compound; symmetry; method; result
RhPd₄Pt₅; P4/mmm; r²SCAN with spin–orbit coupling; "magnetocrystalline anisotropy constant 2.15 MJ/m³; magnetocrystalline anisotropy energy 2.0 meV per magnetic atom; anisotropy field Ba 19 T; κ (magnetic hardness) 5.69; theoretical maximum energy product 17 kJ/m³; magnetic polarization J (spin only) 0.29 T"
ZrRu2IrB; P4/mmm; DFT-r2SCAN; mean atomic volume 13.9 Å³/atom
Ba2TeF2; I4/mmm; r²SCAN+rVV10; bulk elastic modulus 45 GPa
SrEu(OH)₂I₂; Cm; DFT-r2SCAN; "O–H nearest-neighbor distance 0.97 Å; Eu–O nearest-neighbor distance 2.45 Å; Sr–O nearest-neighbor distance 2.48 Å; H–I nearest-neighbor distance 3.07 Å"
Ba₂OIF; Cmme; r²SCAN+rVV10; "hole effective mass along the a axis 1.7 m0; mh* (∥ b) 5.0 m0"
La₆FeGa₂; P6̄2m; DFT-r2SCAN; "La–Fe nearest-neighbor distance 3.02 Å; La–Ga nearest-neighbor distance 3.17 Å"
Y₂Fe₂Sn₂C; C2/m; DFT-r2SCAN; net magnetization 0.00 μB/atom
Nb₂V₄Co₃N₃; C2/c; DFT-r2SCAN; "mean atoms-in-molecules (AIM) charge on Nb 1.20 e; mean atoms-in-molecules (AIM) charge on V 1.22 e; mean atoms-in-molecules (AIM) charge on Co -0.75 e; mean atoms-in-molecules (AIM) charge on N -1.68 e"
Ta₆SnSb; Pm3̄; DFT-r2SCAN; "C11 361 GPa; C12 114 GPa; C44 50.0 GPa"
CoNiP; Pnma; DFT-r2SCAN; "mean atoms-in-molecules (AIM) basin volume for Co 9.8 Å3; mean atoms-in-molecules (AIM) basin volume for Ni 9.5 Å3; mean atoms-in-molecules (AIM) basin volume for P 12.4 Å3"
Ca₃MgAu₂; Immm; DFT-r2SCAN; "real part of the dielectric constant at a wavelength of 633 nm -10; ε″(633 nm) 13"
Sr3Ga2; I4/mmm; r²SCAN+rVV10; "ħω_p 2.64 eV; rms band velocity at the Fermi level 4.91 ×10⁵ m/s; ρλ 39.2 ×10⁻¹⁶ Ω m²; lowest free-carrier plasma energy 2.10 eV; largest principal plasma frequency 2.87 eV; resistivity × MFP along the best axis 32.7 ×10⁻¹⁶ Ω m²"